{"compound": "cubic ordered Hf0.5Ti0.5W2(1 1 1)", "space_group": "No. 216", "method": "r2SCAN meta-GGA", "surface formation energy [J/m2]": 3.31}
{"compound": "monoclinic CoIn31Sn16Se16(0 1 1)", "space_group": "No. 3", "method": "r2SCAN+rVV10", "surface formation energy [J/m2]": 0.53}
{"compound": "tetragonal CaRh2P2(1 0 3)", "space_group": "No. 139", "method": "r2SCAN meta-GGA", "surface formation energy [J/m2]": 0.83}
{"compound": "tetragonal BiIn3S2(1 1 2)", "space_group": "No. 139", "method": "RPBE", "remark": "perhaps lowered by a distortion", "surface formation energy [J/m2]": 0.02}
{"compound": "CaAl2Si2-type BaMg2As2", "space_group": "P-3m1", "system": "(10-11) surface", "method": "r2SCAN meta-GGA", "surface formation energy [J/m2]": 0.49}
{"compound": "orthorhombic CuSbS(2 0 1)", "space_group": "No. 62", "method": "r2SCAN+rVV10", "surface formation energy [J/m2]": 0.48}
{"compound": "cubic GdCu4In(2 1 1)", "space_group": "No. 216", "method": "r2SCAN meta-GGA", "surface formation energy [J/m2]": 1.55}
{"compound": "tetragonal PbNi2V2O8(3 0 1)", "space_group": "No. 110", "method": "r2SCAN+U", "surface formation energy [J/m2]": 0.98}
{"compound": "monoclinic AcSiSe3(0 1 1)", "space_group": "No. 14", "method": "r2SCAN+rVV10", "surface formation energy [J/m2]": 0.51}
{"compound": "triclinic Ag16ScGa15Se24S8(1 1 2)", "space_group": "No. 1", "method": "r2SCAN meta-GGA", "surface formation energy [J/m2]": 0.52}
{"compound": "trigonal LuCuS2(0001)", "space_group": "No. 156", "method": "r2SCAN meta-GGA", "remark": "may be polar", "surface formation energy [J/m2]": 0.54}
{"compound": "α-ZrSi(2 1 1)", "method": "r2SCAN meta-GGA", "surface formation energy [J/m2]": 1.81}
{"compound": "monoclinic Zr6Ni2N(1 0 1)", "space_group": "No. 12", "system": "non-spin-polarized", "method": "DFT (PBEsol)", "surface formation energy [J/m2]": 2.06}
{"compound": "monoclinic Tl3PbBi(3 1 1)", "space_group": "No. 12", "method": "r2SCAN+rVV10", "surface formation energy [J/m2]": 0.45}
{"compound": "monoclinic ordered BeGe0.5Si0.5N2(1 0 0)", "space_group": "No. 7", "method": "r2SCAN+rVV10", "surface formation energy [J/m2]": 2.58}
{"compound": "NbS3-HP(1 0 -1)", "space_group": "No. 11", "method": "r2SCAN+D4", "surface formation energy [J/m2]": 0.16}
{"compound": "monoclinic W4B3(1 1 1)", "space_group": "No. 12", "method": "r2SCAN meta-GGA", "surface formation energy [J/m2]": 2.50}
{"compound": "CaZr2Ir2", "space_group": "I4/mmm", "system": "(001) surface", "method": "r2SCAN meta-GGA", "surface formation energy [J/m2]": 1.29}
{"compound": "hexagonal ScPtCd(0001)", "space_group": "No. 189", "method": "r2SCAN meta-GGA", "surface formation energy [J/m2]": 1.15}
{"compound": "cubic CaY2O4(3 1 1)", "space_group": "No. 227", "method": "r2SCAN meta-GGA", "surface formation energy [J/m2]": 1.37}
{"compound": "cubic CrGa4(2 1 1)", "space_group": "No. 229", "system": "non-spin-polarized", "method": "r2SCAN meta-GGA", "surface formation energy [J/m2]": 1.63}
{"compound": "monoclinic YZrO3(0 1 1)", "space_group": "No. 5", "method": "r2SCAN meta-GGA", "remark": "may be polar", "surface formation energy [J/m2]": 0.98}
{"compound": "Rh6AuIn5", "space_group": "Cmmm", "system": "(010) surface", "method": "r2SCAN meta-GGA", "surface formation energy [J/m2]": 1.44}
{"compound": "CsDyBeTe3", "space_group": "Cmcm", "system": "(010) surface", "method": "r2SCAN meta-GGA", "surface formation energy [J/m2]": 0.21}